DFT results

rVV10 gives WZrS2Se2 [P3m1, no. 156] (+1.6% biaxial strain in the (0001) plane) a min. optical phonon freq. at Γ (imag. as negative) of 19.72 cm^-1.
EAM (force field) gives TiTaW4 [Cmmm, no. 65] (remark: without LO-TO splitting) an ω_max(Γ) of 273 cm^-1.
r2SCAN meta-GGA gives Y6AlGaSe4 [C2/m, no. 12] (+1.5% biaxial strain in the (001) plane, other dimensions held) a mean nearest-neighbour (NN) spacing of 2.930 angstrom, a shortest Al–neighbor distance in the first coordination shell of 2.955 angstrom and a maximum distance from Al to its first-shell neighbors of 2.992 angstrom.
DFT (PBEsol) gives AuBiO2 [C2/m, no. 12] a Voigt–Reuss–Hill shear modulus of 17.32 GPa, an isotropic Young's modulus in the Voigt–Reuss–Hill (VRH) scheme of 47.85 GPa, a VRH Poisson's ratio of 0.381, a longitudinal sound speed in the polycrystalline material of 2.964 km/s and a transverse acoustic velocity vT in polycrystalline form of 1.300 km/s.
DFT (PBEsol) gives In3BAsSb3 [Pm] a min. optical phonon freq. at Γ (imag. as negative) of 16.10 cm^-1.
r2SCAN meta-GGA gives BeSiBi2 [I-42d, no. 122] an electron band mass of 0.15 m0.
SevenNet-l3i5 (machine-learned potential) predicts that Ba2YO3F [P4/nmm, no. 129] has a formation energy of -3.18 eV atom⁻¹.
r2SCAN meta-GGA gives Ga4PAsSb2 [Pmm2] (remark: without LO-TO splitting) an ω_max(Γ) of 329 cm^-1.
r2SCAN+rVV10 predicts that Ta3NbAl4 [Pm] has a V/N of 16.5 Å^3/atom.
DFT (PBEsol) predicts that HfZr2AlC4 [Pmmm] has a bulk modulus B0 of 218 GPa.
r2SCAN meta-GGA predicts that MgY2SiN4 [I-42m, no. 121] has an electron band mass of 0.31 m0.
DFT (PBEsol) predicts that CaZn2WO6 [R3, no. 146] has a bulk modulus B0 of 137 GPa.
HISS predicts that Ga4Al2SbAs5 [C2, no. 5] has a mean density of states in a window of roughly ±0.4 eV centred on EF of 0.271 states/eV per atom.
r2SCAN meta-GGA gives ScZn2SbSO5 [P1] a V/N of 12.5 Å^3/atom.
r2SCAN+SOC predicts that BaSr3Ni4Si4 [I4mm] (+1.5% biaxial strain in the (100) plane) has a V/N of 25.0 Å^3/atom.
DFT (PBEsol) gives LaRu2In2C [P4/mmm, no. 123] a min. optical phonon freq. at Γ (imag. as negative) of 59.95 cm^-1.